Simulation summary

Cs2O4Pu in No. 139 was studied in r²SCAN shifted to the HSE06 gap, where its refractive index at long wavelengths equals 1.96, its electronic permittivity equals 3.83, its refractive index at 589 nm equals 2.02, its birefringence at long wavelengths equals 0.001, its birefringence at 589 nm equals 0.038 and its onset of direct absorption at 1 per μm equals 3.60 eV.